Computed values

Sb on La's site in hexagonal La2O3 (P-3m1) (net spin 0 μB at charge +2 and 1 μB at charge +1, in a metastable form at charge +1) was studied in HISS + one-dimensional multiphonon theory with HSE06 coupling (remark: one charge is never the lowest (negative U); one vibration describes it poorly; the host also self-traps holes; depends on where the coupling is taken; such values missed their lab check badly, and real capture can be far faster), where its direct multiphonon capture cross-section at 300 K (hole capture at charge +1) equals 1.7e-22 cm².
Within r2SCAN + one-dimensional multiphonon theory with HSE06 coupling, the V_O–C_O pair in β-Ga₂O₃ (C2/m) (first O site 3-coordinate by Ga, mean 1.91 Å, second O site 4-coordinate by Ga, mean 2.01 Å, spin-only moments 0 μB (charge 0) and 1 μB (charge -1)) (remark: one charge is never the lowest (negative U); one vibration describes it poorly; the host also self-traps holes; other routes probably dominate; such values missed their lab check badly, and real capture can be far faster) is found to have a direct multiphonon capture cross-section at 300 K (hole capture at charge -1) of 5.2e-22 cm².